Formula & Space group & System & Method & Remark & Result \\
\hline
Ag$_2$MgGeS$_4$ & I$\bar{4}$ & aluminum dopant on a magnesium site ($\mathrm{Al_{Mg}}$), in the growth that favours it most & r²SCAN with HSE06 band edges & - & charge-state +1 formation energy (E$_F$ at the VB maximum) -0.91 eV; charge-state -1 formation energy (E$_F$ at the VB maximum) 3.51 eV; charge-state -2 formation energy (E$_F$ at the VB maximum) 6.36 eV; charge-state -3 formation energy (E$_F$ at the VB maximum) 9.08 eV \\
Y$_3$CuGeS$_7$ & P6$_3$ & zirconium dopant on an yttrium site ($\mathrm{Zr_{Y}}$), in the growth that favours it most & r²SCAN with HSE06 band edges & - & charge-state +1 formation energy (E$_F$ at the VB maximum) -0.67 eV; charge-state 0 formation energy (E$_F$ at the VB maximum) 1.41 eV; charge-state -1 formation energy (E$_F$ at the VB maximum) 4.00 eV; charge-state -2 formation energy (E$_F$ at the VB maximum) 6.57 eV; charge-state -3 formation energy (E$_F$ at the VB maximum) 8.76 eV \\
Zn$_2$Si$_2$AsP$_3$ & C2 & carbon dopant on an arsenic site ($\mathrm{C_{As}}$), in the growth that favours it most & r²SCAN with HSE06 band edges & - & charge-state +1 formation energy (E$_F$ at the VB maximum) 2.69 eV; charge-state 0 formation energy (E$_F$ at the VB maximum) 2.60 eV; charge-state -1 formation energy (E$_F$ at the VB maximum) 2.63 eV \\
AgZn$_2$AlSe$_4$ & I$\bar{4}$2m & hydrogen in an interstitial position ($\mathrm{H_{i}}$), in the growth that favours it most & r²SCAN with HSE06 band edges & - & charge-state +1 formation energy (E$_F$ at the VB maximum) 0.57 eV; charge-state 0 formation energy (E$_F$ at the VB maximum) 2.51 eV; charge-state -1 formation energy (E$_F$ at the VB maximum) 3.62 eV \\
NbOF3 & Cmcm & O vacancy, in the growth that favours it most & r²SCAN+rVV10 with HSE06 band edges & - & charge-state +1 formation energy (E$_F$ at the VB maximum) -3.28 eV \\
beta-NaFeO2-type MgSiN$_2$ & - & lithium dopant on a magnesium site ($\mathrm{Li_{Mg}}$), in the growth that favours it most & r²SCAN with HSE06 band edges & further charges may be stable & charge-state 0 formation energy (E$_F$ at the VB maximum) 1.96 eV; charge-state -1 formation energy (E$_F$ at the VB maximum) 3.01 eV \\
wurtzite AlN & - & antimony dopant on an aluminum site ($\mathrm{Sb_{Al}}$), in the growth that favours it most & r²SCAN with HSE06 band edges & - & charge-state -4 formation energy (E$_F$ at the VB maximum) 26.72 eV \\
La$_3$Cu$_3$Sb$_4$ & I$\bar{4}$3d & carbon dopant on an antimony site ($\mathrm{C_{Sb}}$), in the growth that favours it most & r²SCAN with HSE06 band edges & - & charge-state +1 formation energy (E$_F$ at the VB maximum) 4.57 eV; charge-state 0 formation energy (E$_F$ at the VB maximum) 4.33 eV; charge-state -1 formation energy (E$_F$ at the VB maximum) 4.38 eV \\
cristobalite-type BAsO$_4$ & - & boron vacancy ($\mathrm{V_{B}}$), in the growth that favours it most & r²SCAN with HSE06 band edges & further charges may be stable & charge-state +3 formation energy (E$_F$ at the VB maximum) 3.43 eV; charge-state +2 formation energy (E$_F$ at the VB maximum) 3.08 eV; charge-state +1 formation energy (E$_F$ at the VB maximum) 3.49 eV; charge-state 0 formation energy (E$_F$ at the VB maximum) 5.83 eV; charge-state -1 formation energy (E$_F$ at the VB maximum) 9.02 eV; charge-state -2 formation energy (E$_F$ at the VB maximum) 12.31 eV \\
Pt$_2$SnS$_6$ & C2/m & sulfur vacancy ($\mathrm{V_{S}}$), site 4i at 0.33 0 0.9, in the growth that favours it most & r²SCAN+rVV10 with HSE06 band edges & further charges may be stable & charge-state +2 formation energy (E$_F$ at the VB maximum) 0.97 eV; charge-state +1 formation energy (E$_F$ at the VB maximum) 1.11 eV; charge-state 0 formation energy (E$_F$ at the VB maximum) 2.29 eV; charge-state -1 formation energy (E$_F$ at the VB maximum) 3.94 eV; charge-state -2 formation energy (E$_F$ at the VB maximum) 5.91 eV \\
CdSe & P6$_3$mc & antisite cadmium on the selenium sublattice ($\mathrm{Cd_{Se}}$), site 2b at 1/3 2/3 0.44, in the growth that favours it most & r²SCAN+rVV10 with HSE06 band edges & further charges may be stable & charge-state +2 formation energy (E$_F$ at the VB maximum) -0.23 eV; charge-state 0 formation energy (E$_F$ at the VB maximum) 2.29 eV; charge-state -1 formation energy (E$_F$ at the VB maximum) 4.38 eV \\
orthorhombic Cu$_2$CdGeS$_4$ & - & antisite copper on the cadmium sublattice ($\mathrm{Cu_{Cd}}$), in the growth that favours it most & r²SCAN with HSE06 band edges & - & charge-state 0 formation energy (E$_F$ at the VB maximum) 0.92 eV; charge-state -1 formation energy (E$_F$ at the VB maximum) 1.01 eV \\